Simulation summary

Within HSEsol, wurtzite-derived beryllium silicon nitride is found to have a formation energy of -1.43 eV per atom.